DFT results

Compound  Symmetry  Case  Method  Remark  Result  experiment
tetragonal Ti$_{12}$NiAl$_3$  P4/mmm, #123  neutral Va$_{\mathrm{Al}}$ (site 2 of 2), pure-element reservoirs, 32-atom supercell  PET-OMAD-S (machine-learned potential)  -  formation energy E$_f$ 2.31 eV  -
tetragonal SrLaAs$_2$O$_8$  I-4, #82  neutral Sr$_{\mathrm{i}}$, pure-element reservoirs, 24-atom supercell  optB88-vdW  doubtful: it includes the strain energy of another functional's geometry  formation energy E$_f$ -4.22 eV  -
gamma-iron  -  -  DFT-PBEsol  -  electronic DOS in a window of about ±0.4 eV centered on the Fermi energy 1.623 states/eV per atom; largest atomic spin magnetic moment 0.000 Bohr magnetons  ordered moment = 0.7 μB (γ, for Fe, neutron diffraction)
tetragonal ZrTiCu  P4/nmm, #129  -  HISS  -  theoretical band gap E$_g$ 0.00 eV  -
orthorhombic Ti$_5$TaCo$_6$(010) slab  Cmmm, #65  12.5 Å thick  r2SCAN+rVV10  doubtful  vacuum work function 4.26 eV  -
Ti2GaC  R-3m  -  MS1  doubtful: it includes the strain energy of another functional's geometry  ΔH$_f$ -0.77 eV atom⁻¹  -
LaCoPb2Si  Fmm2  -  DFT-PBEsol  -  electronic DOS in a window of about ±0.4 eV centered on the Fermi energy 0.418 states/eV per atom; Voigt–Reuss–Hill shear modulus 39.97 GPa; Hill Young's modulus E$_H$ 102.9 GPa; Hill-averaged Poisson ratio 0.287; polycrystalline longitudinal elastic wave velocity v$_l$ 3.747 km s⁻¹; v$_t$ (polycrystal) 2.047 km s⁻¹  -
tetragonal Ba$_2$CuAuO$_4$  P4/mmm, #123  -  MACE-MPA-0 (machine-learned potential)  -  average volume per atom 17.6 Å³/atom  -